First-principles data

Task: estimate the DFT-HSE06 result for In substituting for Ga paired with a F interstitial in α-GaN (remark: In_Ga–F_i can rearrange into a lower defect).
Answer: net spin moment (charge -1) 0 μB

Task: estimate the DFT-HSE06 result for N substituting for O paired with a H interstitial in monoclinic ZrO2 (space group P21/c).
Answer: net spin moment (charge +2) 0 μB, net spin moment (charge 0) 0 μB and net spin moment (charge -2) 0 μB

Q: What does DFT-HSE06 give for S substituting for O paired with a F interstitial in monoclinic HfO2 (remark: S_O–F_i(+6) can rearrange into a lower defect; S_O–F_i(+6) may not be converged; S_O–F_i can rearrange into a lower defect)?
A: The net spin moment (charge +6) is 1 μB.

Task: estimate the DFT-HSE06 result for As at a substitutional site paired with Se at a substitutional site in Si-I.
Answer: net spin moment (charge +1) 0 μB and net spin moment (charge 0) 1 μB

Task: estimate the DFT-HSE06 result for Cl substituting for C in 4H-SiC (remark: another spin is within 0.1 eV).
Answer: net spin moment (charge +1) 0 μB

Q: What does DFT-HSE06 give for Be substituting for Al in w-AlN?
A: The net spin moment (charge 0) is 1 μB and the net spin moment (charge -1) is 0 μB.

Q: What does DFT-HSE06 give for Ga substituting for Al paired with an O vacancy in theta-Al2O3 (space group C2/m)?
A: The net spin moment (charge 0) is 0 μB, the net spin moment (charge -1) is 1 μB and the net spin moment (charge -2) is 0 μB.

Task: estimate the DFT-HSE06 result for Hf substituting for In paired with W substituting for In in bixbyite In2O3 (remark: Hf_In–W_In(+4) may not be converged).
Answer: net spin moment (charge +4) 0 μB

Q: What does DFT-HSE06 give for La substituting for Zr paired with Ti substituting for Hf in ordered Hf0.5Zr0.5O2 (space group Pc) (chemically ordered alloy)?
A: The net spin moment (charge 0) is 1 μB, the net spin moment (charge -1) is 0 μB, the net spin moment (charge -2) is 1 μB and the net spin moment (charge -3) is 2 μB.

Q: What does DFT-HSE06 give for Li substituting for Ga paired with Zr substituting for Ga in β-Ga2O3?
A: The net spin moment (charge +1) is 2 μB, the net spin moment (charge 0) is 1 μB and the net spin moment (charge -1) is 0 μB.